Calculated properties

Crystal & Method & Remark & Result \\
\hline
Sb$_2$Se$_3$ (100) (Pnma)/LaCuO$_2$ (01-12) (R-3m) junction & r2SCAN+rVV10 with HSE06 band edges & - & ΔE$_v$ (Sb$_2$Se$_3$ relative to LaCuO$_2$) 0.17 eV; ΔE$_c$ (Sb$_2$Se$_3$ relative to LaCuO$_2$) -2.31 eV \\
La$_2$O$_2$Se (0001) (P-3m1)/ZnSiO$_3$ (100) (C2/c) junction & r2SCAN+rVV10 with HSE06 band edges & - & ΔE$_v$ (La$_2$O$_2$Se relative to ZnSiO$_3$) 2.75 eV; ΔE$_c$ (La$_2$O$_2$Se relative to ZnSiO$_3$) 0.46 eV \\
Pb$_2$ZrTiO$_6$ (100) (I4mm) [perovskite (110)]/Si (100) (Fd-3m) junction & r2SCAN+rVV10 with HSE06 band edges & - & ΔE$_v$ (Pb$_2$ZrTiO$_6$ relative to Si) -2.21 eV \\
CaMoO4(001) (I41/a)/Cu2ZnGeS4(001) (I-42m) heterointerface & r2SCAN+rVV10 with HSE06 band edges & - & ΔE$_v$ (CaMoO$_4$ relative to Cu$_2$ZnGeS$_4$) -3.59 eV; ΔE$_c$ (CaMoO$_4$ relative to Cu$_2$ZnGeS$_4$) -0.43 eV \\
CdTe (110) (F-43m)/InGaSb$_2$ (100) (P-4m2) [zincblende (110)] junction & hybrid DFT (HSE06) & not checked against measurements & ΔE$_v$ (CdTe relative to InGaSb$_2$) -0.89 eV; ΔE$_c$ (CdTe relative to InGaSb$_2$) 0.29 eV \\
Sr$_2$TiO$_4$ (001) (I4/mmm)/Si$_3$N$_4$ (10-10) (P31c) junction & r2SCAN+rVV10 with HSE06 band edges & - & ΔE$_v$ (Sr$_2$TiO$_4$ relative to Si$_3$N$_4$) -0.62 eV; ΔE$_c$ (Sr$_2$TiO$_4$ relative to Si$_3$N$_4$) -3.23 eV \\
CoAsS (120) (Pca2$_1$)/AlWO$_4$ (20-1) (C2/m) junction & r2SCAN+rVV10 with HSE06 band edges & - & ΔE$_v$ (CoAsS relative to AlWO$_4$) 0.75 eV; ΔE$_c$ (CoAsS relative to AlWO$_4$) 0.20 eV \\
P63/mmc InGaO3(10-10) on P-3m1 AgScSe2(10-10) & r2SCAN+rVV10 with HSE06 band edges & - & ΔE$_v$ (InGaO$_3$ relative to AgScSe$_2$) -2.15 eV; ΔE$_c$ (InGaO$_3$ relative to AgScSe$_2$) -0.20 eV \\